First-principles data

## gas-phase reaction TiCl3(NHEt) → TiCl3(NH2) + C2H4
ωB97M-V//PBE0-D3(BJ) results
remark: not checked against measurements
Gibbs energy change on reaction at 500 K and 1 bar: 0.0 kJ mol⁻¹
Gibbs energy change on reaction at 700 K and 1 bar: -34 kJ mol⁻¹

## gas-phase reaction WCl4 + NH3 → WCl3(NH2) + HCl
ωB97M-V//PBE0-D3(BJ) results
remark: not checked against measurements
Gibbs energy change on reaction at 500 K and 1 bar: 32 kJ mol⁻¹
Gibbs energy change on reaction at 700 K and 1 bar: 28 kJ mol⁻¹